surface step CHCHCCHCH2CHC* + O* → CCHCH2CHCCHC* + OH* on the (111) face of platinum by harmonic transition-state theory on rev-vdW-DF2 (remark: this method missed its lab check on barriers) → log10 of the forward rate constant in s⁻¹ (200 °C, per site at unit coverages) -2.3, log10 of the forward rate constant in s⁻¹ (300 °C, per site at unit coverages) 0.5, log10 of the forward rate constant in s⁻¹ (400 °C, per site at unit coverages) 2.4, log10 of the backward rate constant in s⁻¹ (300 °C, per site at unit coverages) 2.3
wurtzite BeO (space group P63mc), interstitial Ni, in the lowest form on its migration path by HSE06 hybrid DFT (remark: a rival form or path lies close; not checked against measurements) → relaxation volume (charge 0) 17.0 Å³
low-cristobalite SiO2(101) (single-silanol coverage: 4.9 nm⁻²), band of the O-H stretch of OH bonded to Si (2 modes per cell) at the reacting site before the step O-SiMe3* + [AlMe2(OiPr)]2 → O-Al2Me3(OiPr)2* + SiMe4 (earlier: SiMe3(NMe2) binds at O-H and loses NMe2 as HNMe2), cell area 1.6 nm² by GGA-PBEsol (remark: such values missed their lab check in r2SCAN+rVV10) → harmonic wavenumber (intensity-weighted mean) 3618 cm-1
alpha-Al2O3, point defect Pt_Al, charge +2, spin 1/2, about C1 symmetry, nucleus: O with 3 Al at 1.92 to 2.11 Å and 1 Pt at 1.95 Å, 1.95 Å from the atom with the most spin by DD-PBE0 on HSE06 geometries → isotropic ¹⁷O hyperfine coupling a -2.49 MHz, axial ¹⁷O hyperfine coupling b (A∥ = a + 2b) -8.20 MHz, quadrupole coupling eQVzz/h of ¹⁷O -6.23 MHz, net spin on the atom (in its Voronoi cell) 0.035 electrons
the reaction Ir(EtCp)(CO)2* → Ir(EtCp)(CO)* + CO* on Ir(111) precovered with 5.6 CO per nm², 1.61 nm² cell by harmonic transition-state theory on RPBE//rev-vdW-DF2 (remark: any barrier to entering the layer is left out; may be too fast, as any rise to the separated fragments isn't counted) → log10 of the reaction probability per collision from the gas (300 °C, if the layer doesn't block it) -14.0
near-interface V_O–F defect in the a-Al2O3/β-Ga2O3(-201) stack, a-Al2O3 side of interface 2, d = 1.0 Å by r2SCAN meta-GGA (remark: one site in one model; a lower structure may be missing; not checked against measurements) → binding energy (positive if bound) relative to a free F atom (Fermi level at the VBM of β-Ga2O3) 3.56 eV, binding energy (positive if bound) relative to a free F atom (Fermi level at mid-gap of β-Ga2O3) 5.07 eV, binding energy (positive if bound) relative to a free F atom (Fermi level at the CBM of β-Ga2O3) 6.58 eV
bare Mo(110), band of the C-H stretch of CH3 bonded to N (the lower in wavenumber of 2 such; one mode per cell) at the reacting site after the step SiMe3(NMe2) → SiMe3* + NMe2*, 1.1 nm² cell by r2SCAN+rVV10 (remark: not checked against measurements; the product may have lower forms) → infrared intensity (per cell, field normal to the surface) 1.9 km/mol
gaseous Mg(OAc)2, name: bis(acetato)magnesium by CCSD(T)//ωB97X-D3(BJ) (remark: not checked against measurements) → vertical ionization energy 11.20 eV, adiabatic ionization energy (the cation is rearranged) 10.07 eV
clean GaN(10-10) surface, O atom (bonded to C; O-C 1.17 Å; one of 3 alike) of intact adsorbed W(CO)6, at a coverage of 1.01/nm² by HSE06 ΔSCF on r2SCAN+rVV10 geometries (remark: its lab check passed, but had no case like this; at best metastable, as a reacted form is lower) → core-level O 1s binding energy (from the vacuum level of the adsorbate-free surface, calibrated to one measured line) 538.48 eV
gaseous ReO2(NH2), name: amidodioxorhenium by G0W0@ωB97X-D3(BJ)//ωB97X-D3(BJ) (remark: not checked against measurements) → binding energy of occupied level 1 (counted from the highest, with levels of like energy grouped) 8.8 eV, binding energy of occupied level 2 (counted from the highest, with levels of like energy grouped) 11.8 eV, binding energy of occupied level 3 (counted from the highest, with levels of like energy grouped) 11.8 eV, binding energy of occupied level 4 (counted from the highest, with levels of like energy grouped) 12.5 eV, binding energy of occupied level 5 (counted from the highest, with levels of like energy grouped) 13.3 eV, binding energy of occupied level 6 (counted from the highest, with levels of like energy grouped) 13.9 eV
MgO (space group Fm-3m), B on Mg's site next to a vacancy of O, charge +2, spin 1/2, about Cs symmetry, nucleus: O with 6 Mg at 2.08 to 2.13 Å, 3.67 Å from the atom with the most spin by DD-PBE0 on HSE06 geometries → isotropic ¹⁷O hyperfine coupling a -14.6 MHz, axial ¹⁷O hyperfine coupling b (A∥ = a + 2b) -2.63 MHz, quadrupole coupling eQVzz/h of ¹⁷O -0.59 MHz, net spin on the atom (in its Voronoi cell) 0.017 electrons
gas-phase dissociation NbF5(NCMe)⁺ (rearranged) → NbF5 + MeCN⁺, NCMe: acetonitrile by ωB97M-V//ωB97X-D3(BJ) (remark: not checked against measurements) → dissociation energy at 0 K 1.06 eV
InGaAs2, recoiling Ga atom, CuAu-ordered zinc blende structure, bonded to 4 As, 144-atom cell at 0 K, kicked along [0.33 -1 -0.5], 25° from pointing at a bonded neighbour, on a line that passes 1.0 Å from the As atom 2.3 Å ahead, one trajectory after a recoil of 11.9 eV by r2SCAN molecular dynamics → number of vacant As sites left 0.00, number of vacant Ga sites left 0.00, number of vacant In sites left 0.00, number of atoms left out of place (interstitial, shifted or on another element's site) 2, number of atoms that took a like atom's site 0.00, final distance of the struck atom from its site 1.9 Å
Ge(100)-(2×1), with one H on each dimer atom, band of the C-C stretch of CH3 bonded to C (mixed with the rock of CH3 bonded to C; N-C stretch of CH2 bonded to C and N; the lower in wavenumber of 2 such; 3 modes per cell) at the reacting site after the step Ge-H* + Hf(NEtMe)4 → Ge-Hf(NEtMe)3* + HNEtMe, 1.3 nm² cell by r2SCAN+rVV10 (remark: not checked against measurements; the product may have lower forms) → infrared intensity (per cell, field normal to the surface) 9.1 km/mol
wurtzite ZnO (space group P63mc), Ru on Zn's site, charge 0, spin 2, about Cs symmetry, nucleus: Ru with 4 O at 2.08 to 2.21 Å, part of the defect and with the most spin by HSE06 hybrid DFT (remark: transition-metal guests' couplings missed their lab check; the orbital term is left out, and may be large) → isotropic ¹⁰¹Ru hyperfine coupling a 76.9 MHz, axial ¹⁰¹Ru hyperfine coupling b (A∥ = a + 2b) -9.50 MHz
Cl_i in amorphous InGaZnO4 with a low mass density of 5.24 g/cm³, charge -1, as a chloride ion, with Cl bonded to In at 2.60 Å by r2SCAN meta-GGA (remark: a learned potential made the glass) → highest harmonic wavenumber of the defect's atoms, with the host held 219 cm-1, Bader charge of that Cl -0.71 e
β-Ga2O3 (space group C2/m, no. 12), (Zr_Ga + V_Ga) complex, 4-fold O-coordinated Ga site (mean distance 1.84 Å) and 4-fold O-coordinated Ga site (mean distance 1.84 Å), total magnetic moment 1 μB for q = +1 and 2 μB for q = 0, metastable configuration for q = +1 by HSE06 hybrid DFT (remark: it has rearranged away from the named sites; one charge is never the lowest (negative U); may be a broken-symmetry spin state; the host also self-traps holes; its two charges lie on unlike sites; from an extrapolated curve; such barriers missed their lab check, and real ones can be far lower) → classical capture barrier from the configuration-coordinate curves (hole capture at charge 0) 0.14 eV, Marcus capture barrier (hole capture at charge 0) 0.17 eV
isolated slab with 6 metal-atom layers built from bulk ferroelectric Pca21 Hf0.5Zr0.5O2 in the (001) orientation, polarization along c, alternating Hf and Zr planes, 1×2 surface cell, 2 × (OH⁻ on +P, H⁺ on −P), 1 Ca on Hf sites and 1 O vacancy per 53 Å² cell, dopants in the surface cation layer on the +P side by LDA on r2SCAN+rVV10 geometries (remark: not checked against measurements; includes a lasting rearrangement of the host) → solution energy (taking up rock-salt CaO and giving off monoclinic HfO2) -0.537 eV per Ca
HCl* → Cl* + H* on Si-terminated IrSi(011) (b < a < c setting) with 12.7 F/nm² preadsorbed, surface cell area 1.57 nm² by harmonic transition-state theory on RPBE//rev-vdW-DF2 (remark: the surface itself rearranges; the layer rearranges into a lower form than its reference; the layer has a lower arrangement that the search missed; counts from the reactant's rearranged layer; the search may have missed a lower arrangement of the layer; may include a further rebuilding of the surface; the layer is metastable; only an estimate, as no saddle converged) → log10 of the forward rate constant in s⁻¹ (200 °C) 4.3, log10 of the forward rate constant in s⁻¹ (300 °C) 5.4, log10 of the forward rate constant in s⁻¹ (400 °C) 6.2
OH⁻-mediated Cd–Se bond scission in the CdSe model cluster Cd(OH)(H2O)2-SeH in water, 3 more waters included explicitly, 1 mol dm⁻³ etchant, proceeds by hydrolysis by PBE0-D3(BJ)/SMD//B3LYP-D4 (remark: this method missed its lab check; the change with temperature is unreliable; the metal has fewer neighbors than in many solids, so may react far more easily than its film; the metal may hold too few waters; ωB97M-V's barriers on metals are below measured ones) → log10 of the Eyring rate per bond in s⁻¹ (80 °C, 1 mol/L of etchant) 3.7
otherwise H-covered Si(110), band of the Si-H stretch of SiH bonded to three Si (2 modes per cell) at the reacting site after the step SiH2Cl2(g) → SiH2Cl* + Cl* (at two bonded surface atoms (bare Si and bare Ge)), 1.3 nm² cell by rev-vdW-DF2 (remark: the product may have lower forms) → mean length of the stretching bonds 1.502 Å
Ru(0001) covered by a quarter monolayer of hcp-hollow O in a (2×2) structure, band of the symmetric C-H stretch of CH3 bonded to Al (one mode per cell) at the reacting site after the step AlMe3 → AlMe2* + Me*, cell area 1.0 nm² by rev-vdW-DF2 (remark: such values missed their lab check in r2SCAN+rVV10; the product may have lower forms) → harmonic wavenumber 2926 cm-1
[Cu(HO2)(H2O)5]2+ in water, octahedral, triplet, ligand bound by 1 OH, protonated at coordinated O; ligand, in any protonation state: peroxide by ωB97M-V/SMD//B3LYP-D4 with no outer waters (remark: a ligand is largely a radical, so the oxidation state is only formal) → intrinsic atomic orbital charge on Cu 1.48 e, intrinsic atomic orbital charge on the HO2 ligand 0.03 e, mean intrinsic atomic orbital charge per water ligand 0.10 e, intrinsic atomic orbital charge on the most positive H 0.449 e, spin population on Cu 0.80
thermal ALD of CuAl on Al/Cu-terminated η2-CuAl(001) (axes b < c < a) from Cu(hfac)2, then AlI3, then H2, doses: 10 Pa for 2 s then 100 Pa for 10 s then 100 Pa for 10 s, with 5 s purges, hfac: hexafluoroacetylacetonate by a mean-field microkinetic model on r2SCAN+rVV10//rev-vdW-DF2 (worse than guessing on published processes) (remark: this model missed its lab check; the precursor already loosens a ligand as it lands; the model has no sink for the precursor's carbon, so any that stays limits growth; saturation is unsure, as dense layers rebuild the surface; no growth of CuAl, with solid Al2O3 favoured; that may be false, as this functional puts deposition too far uphill) → net Al growth per cycle (100 °C) 0.00 atoms/nm², net Cu growth per cycle (100 °C) 0.00 atoms/nm², net Al growth per cycle (200 °C) 0.00 atoms/nm², net Cu growth per cycle (200 °C) 0.00 atoms/nm², net Al growth per cycle (300 °C) 0.00 atoms/nm², net Cu growth per cycle (300 °C) 0.0063 atoms/nm²